{"formula": "TiGeO4", "sg": "Cm", "xc": "r²SCAN", "hole mass (harmonic mean over directions) [m_e]": 4.680}
{"formula": "C2H6O6", "sg": "P2_1/c", "case": "at 1.5 GPa", "xc": "LDA", "hole mass (harmonic mean over directions) [m_e]": 1.699}
{"formula": "TiO2(B)", "sg": "C2/m", "case": "[001], [010] shear strain component = +4.5%", "observed": "unstrained TiO2 (anatase, I41/amd): hole mass 0.8 m_e", "xc": "GFN1-xTB (tight binding)", "remark": "doubtful", "hole mass (harmonic mean over directions) [m_e]": 2.663}
{"formula": "ordered W0.5Mo0.5AsBr", "sg": "P3m1", "case": "-2% biaxial strain parallel to (0001)", "xc": "rev-vdW-DF2", "hole mass (harmonic mean over directions) [m_e]": 1.290, "energy relative to the unstrained cell [meV/atom]": 10.21, "mean in-plane stress, positive in tension [GPa]": -4.020}